thermal ALD of NiSi on Ni/Si-terminated NiSi(010) (axes b < a < c) from NiCp(NO), then Si3H8, doses: 10 Pa for 2 s then 100 Pa for 10 s, with 5 s purges by a mean-field microkinetic model on optB88-vdW//rev-vdW-DF2 (worse than guessing on published processes) (remark: this model missed its lab check; growth from the precursor alone may be false; the model has no sink for the precursor's carbon, so any that stays limits growth; no growth of NiSi, with solid Si3N4 favoured; that may be false, as this functional puts deposition too far uphill) → net Ni growth per cycle at 100 °C 0.00 atoms/nm², net Si growth per cycle at 100 °C 0.00 atoms/nm², net Ni growth per cycle at 200 °C 0.00 atoms/nm², net Si growth per cycle at 200 °C 0.00 atoms/nm², net Ni growth per cycle at 300 °C 0.00 atoms/nm², net Si growth per cycle at 300 °C 0.00 atoms/nm²
Ni thermal ALD on the Ni(111) surface with Ni(acac)2 as the precursor and O3 as the co-reactant, doses: 10 Pa for 2 s then 100 Pa for 10 s, with 5 s purges, acac: acetylacetonate by a mean-field microkinetic model on rev-vdW-DF2 (worse than guessing on published processes) (remark: this model missed its lab check; the growth of metal is probably false, as such processes give oxides; may miss an oxide, with no Hubbard U; the model has no sink for the precursor's carbon, so any that stays limits growth; saturation is unsure, as dense layers rebuild the surface; no growth of Ni, with solid C favoured; that may be false, as this functional puts deposition too far uphill) → net Ni growth per cycle at 100 °C 0.00 atoms/nm²
NiSi2 ALD (thermal, substrate: Si-terminated NiSi2(111), pulse 1: Ni(N,N'-dimethylacetamidinate)2, pulse 2: Si3H8), doses: 10 Pa for 2 s then 100 Pa for 10 s, with 5 s purges, Me-amd: N,N'-dimethylacetamidinate by a mean-field microkinetic model on RPBE//rev-vdW-DF2 (worse than guessing on published processes) (remark: this model missed its lab check; growth from the precursor alone may be false; the precursor already loosens a ligand as it lands; the model has no sink for the precursor's carbon, so any that stays limits growth; saturation is unsure, as dense layers rebuild the surface; no growth of NiSi2, with solid C favoured; that may be false, as this functional puts deposition too far uphill) → net Ni growth per cycle at 300 °C 0.00 atoms/nm², net Si growth per cycle at 300 °C 0.00 atoms/nm²